When Cs2Rb2TeSe (Imma) is calculated with PBEsol, the V/N is 48.9 A^3/atom.